First-principles data

With r2SCAN+U+rVV10, we obtain for Cs2NiO2 (cesium nickel oxide) in #139 a phonon contribution to the Helmholtz free energy (T = 50 K) of 36 meV/atom, a phonon contribution to the Helmholtz free energy (T = 100 K) of 29 meV/atom, a phonon contribution to the Helmholtz free energy (T = 200 K) of 3 meV/atom, a phonon contribution to the Helmholtz free energy (T = 298 K) of -33 meV/atom, a phonon contribution to the Helmholtz free energy (T = 600 K) of -186 meV/atom and a phonon contribution to the Helmholtz free energy (T = 1000 K) of -445 meV/atom.